{"formula": "glassy InGaZnO4", "case": "Ga atom (with a share of the trapped electrons; neighbours O at 1.88, 1.99, 2.09 and 2.11 Å; nearest metal Zn at 2.41 Å; 4.67 Å from the defect) at interstitial H (charge -1; as a hydroxyl; nearest metals Zn at 2.5 Å, Zn at 2.6 Å, In at 2.6 Å, In at 2.8 Å and Ga at 2.9 Å)", "xc": "LAK on r2SCAN geometries", "remark": "such values missed their lab check; a learned potential made the glass; metals trap two of the electrons, and in HSE06 such forms are almost never as stable as charge +1; includes a lasting rearrangement of the glass", "quadrupole coupling C_Q of ⁷¹Ga [MHz]": -25.3, "field-gradient asymmetry η": 0.21}